Simulation summary

Compound, Space group, System, Functional, Remark, Result
NbMoSe4, -, sheet, DFT (LDA), -, density of states within about 0.2 eV of the Fermi level 0.649 states/eV per atom
monoclinic SiGe5N8, Pm, -, DFT-PBEsol, doubtful: two programs disagree under PBEsol, formation energy -0.4 eV per atom
Mg2SiGeO6, R3, -, AM05, -, volume 9 Å³ per atom
trigonal W4S7Se, P3m1, external pressure of 1 GPa, HSE06@PBE, -, theoretical band gap 1.1 eV